First-principles data

DFT (r2SCAN) run on MoSSe, two-dimensional crystal (remark: doubtful: it includes the strain energy of another functional's geometry) finished: enthalpy of formation = -0.86 eV per atom
MACE-MPA-0 (machine-learned potential) run on HgHfO3 (R-3c) finished: enthalpy of formation = -2.34 eV per atom
SevenNet-0 (machine-learned potential) run on Au₂AlPbO₄ (No. 187), (2,2) superlattice finished: enthalpy of formation = -1.10 eV per atom
LAK run on HfSnCO (No. 160) (remark: doubtful: it includes the strain energy of another functional's geometry) finished: enthalpy of formation = -1.24 eV per atom